Computed values

r2SCAN run on ordered NbW0.5Mo0.5 [No. 123], neutral missing Mo atom (v_Mo), 32-atom cell, from the pure elements finished: formation energy = 3.14 eV
rev-vdW-DF2 run on Y4Ru3Rh [No. 123], neutral missing Rh atom (v_Rh), 32-atom cell, from the pure elements (remark: doubtful: it includes the strain energy of another functional's geometry) finished: formation energy = 1.69 eV
PBEsol run on V2FeNiSn2 [No. 122], neutral missing Sn atom (Va_Sn), 24-atom cell, from the pure elements finished: formation energy = 4.45 eV
HSE06 run on CaMgTi2O6 [No. 146], neutral missing Ca atom (v_Ca), 40-atom cell, from the pure elements finished: formation energy = 10.22 eV
r2SCAN+rVV10 run on Mg2TiIn3S8 [No. 166], neutral Ti on the Mg site (Ti_Mg), 28-atom cell, from the pure elements finished: formation energy = 0.93 eV
HSE06 run on Cd7HgSe7Te [No. 8], neutral missing Se atom (v_Se) (site 5 of 7), 32-atom cell, from the pure elements (remark: doubtful: it includes the strain energy of another functional's geometry) finished: formation energy = 3.11 eV
r2SCAN run on HfTa2Nb2 [No. 166], neutral Ta on the Hf site (Ta_Hf), 35-atom cell, from the pure elements finished: formation energy = -0.19 eV
r2SCAN run on RbZn4As3 [No. 123], neutral F interstitial (F_i), 32-atom cell, from the pure elements finished: formation energy = -2.59 eV
HSE06 run on Mg2Ni3B [No. 166], neutral missing Ni atom (v_Ni), 24-atom cell, from the pure elements (remark: doubtful: it includes the strain energy of another functional's geometry) finished: formation energy = 1.79 eV
r2SCAN run on MgVSiO5 [No. 9], neutral missing vanadium atom (Va_V), 32-atom cell, from the pure elements finished: formation energy = 9.27 eV
r2SCAN run on Au7AgGa2Sb2 [No. 139], neutral missing Au atom (v_Au) (6-fold site), 24-atom cell, from the pure elements finished: formation energy = 1.13 eV
optB88-vdW run on Ti2V2GeSi [P4mm], neutral Ti vacancy (next to 1 Ge and 4 Si), 24-atom cell, from the pure elements (remark: doubtful: it includes the strain energy of another functional's geometry) finished: formation energy = 3.67 eV
PET-MAD-S 1.6 (machine-learned potential) run on NbPt6Sn [No. 123], neutral H interstitial (H_i), 32-atom cell, from the pure elements finished: formation energy = 1.07 eV
PBEsol run on InGaSSe [No. 31], neutral missing S atom (v_S), 32-atom cell, from the pure elements finished: formation energy = 2.27 eV
LDA run on InAl3As2Sb2 [R3m], neutral Sb vacancy (site 2 of 2), 32-atom cell, from the pure elements (remark: doubtful: it includes the strain energy of another functional's geometry) finished: formation energy = 3.64 eV
r2SCAN run on Pt2Cu3 [Pm], neutral N interstitial, 30-atom cell, Cu-rich finished: formation energy = 2.45 eV
PBEsol run on ordered InAs0.5Sb0.5 [No. 1], neutral missing Sb atom (v_Sb) (site 1 of 2), 32-atom cell, from the pure elements finished: formation energy = 2.24 eV
r2SCAN+SOC run on Ti4AuC2As [No. 187], neutral As on the Au site (As_Au), 32-atom cell, from the pure elements finished: formation energy = -0.67 eV
PET-OMAD-S (machine-learned potential) run on NbMo3Al2C2 [No. 156], neutral Al on the Mo site (Al_Mo) (site 3 of 3), 32-atom cell, from the pure elements finished: formation energy = 0.75 eV
PET-MAD-S 1.6 (machine-learned potential) run on CaScSb [No. 129], neutral interstitial Sb (Sb_i), 24-atom cell, from the pure elements finished: formation energy = 2.31 eV
HSE06 run on WRuCu2Al6 [No. 38], neutral Ru on the Al site (Ru_Al) (site 1 of 6), 30-atom cell, from the pure elements (remark: doubtful: it includes the strain energy of another functional's geometry) finished: formation energy = 0.27 eV
r2SCAN run on TaAu5 [P4/mmm], neutral Au vacancy (site 3 of 3), 24-atom cell, Au-rich finished: formation energy = 1.73 eV
PET-OMAD-S (machine-learned potential) run on Nb5Mo5Si6 [P1], neutral N interstitial, 32-atom cell, from the pure elements finished: formation energy = 0.16 eV
r2SCAN+D3(BJ)-ATM run on Nb4MoS10 [No. 160], neutral missing Nb atom (v_Nb) (site 4 of 4), 45-atom cell, from the pure elements finished: formation energy = 5.66 eV
SCAN run on Sn3Ge3Si [No. 8], neutral missing Sn atom (v_Sn) (site 5 of 6), 42-atom cell, from the pure elements (remark: doubtful: it includes the strain energy of another functional's geometry) finished: formation energy = 1.83 eV
r2SCAN+D3(BJ)-ATM+SOC run on Hg3Zn3S4Se2 [No. 25], neutral H interstitial (H_i), 24-atom cell, from the pure elements (remark: doubtful: it includes the strain energy of another functional's geometry) finished: formation energy = 1.46 eV
r2SCAN+rVV10+SOC run on Rh2ZnIn2 [No. 127], neutral Zn on the In site (Zn_In), 30-atom cell, from the pure elements finished: formation energy = 0.33 eV
HSE06 run on AuAg4In7 [No. 38], neutral missing Ag atom (v_Ag), 24-atom cell, from the pure elements (remark: doubtful: it includes the strain energy of another functional's geometry) finished: formation energy = 0.42 eV
SevenNet-0 (machine-learned potential) run on Ca2ScPd3As4 [No. 115], neutral missing Pd atom (v_Pd) (8-fold site), 40-atom cell, from the pure elements finished: formation energy = 1.21 eV
PBEsol run on Sr2AuAl7 [P4mm], neutral Au interstitial, 40-atom cell, from the pure elements finished: formation energy = 1.06 eV
LDA run on Zr2Ti5NiSi8 [Pm], neutral O interstitial, 32-atom cell, from the pure elements (remark: doubtful: it includes the strain energy of another functional's geometry) finished: formation energy = -3.26 eV
HSE06 run on Ga5AlSb6 [No. 6], neutral interstitial Al (Al_i), 24-atom cell, from the pure elements (remark: doubtful: it includes the strain energy of another functional's geometry) finished: formation energy = 2.15 eV